Within SevenNet-0 (machine-learned potential), TaNb₂Ru₉ in No. 164 is found to have a ΔE_f of -0.15 eV/atom.
A neutral Nb vacancy defect (next to 4 C and 2 N) in Nb₂CN in No. 25 (32-atom cell) was studied in DFT (PBEsol), where its average outward displacement of the defect's nearest neighbors equals 0.149 angstrom and its largest atomic shift in the host crystal equals 0.183 angstrom.
In₂Al₅AsSb₃P₃ in No. 8 was studied in DFT (PBEsol), where its crystal density equals 4.184 g/cm3, its mean distance to the closest neighbouring atom equals 2.486 angstrom, its length of lattice vector a equals 18.12 angstrom, its cell parameter along the b axis equals 4.168 angstrom, its lattice constant c equals 10.16 angstrom and its lattice parameter β (conventional cell) equals 111.8 degrees.
Within SevenNet-0 (machine-learned potential), a neutral native O interstitial in ordered Sn₀.₅Si₀.₅O₂ in No. 4 (24-atom cell, from the pure elements) is found to have an E_f of 1.47 eV.
Within DFT (PBEsol), Si-site P (next to 1 Ge and 3 Si) in ordered Si₀.₅Ge₀.₅ in No. 2 (1 in 16) is found to have a substitution energy of 0.35 eV.
ordered In₀.₆Al₀.₄P in No. 44 was studied in DFT-LDA, where its atomic volume equals 22.8 Å^3/atom.
Within r2SCAN meta-GGA, Zr₂Ti₂NbN₅ (100) in No. 12 (4.5 Å film) is found to have an E_vac − E_F of 3.61 eV.
Within rev-vdW-DF2, a sheet of PbC₂O₄ in No. 2 (1 layer) is found to have a cleaving energy of 0.50 J/m^2.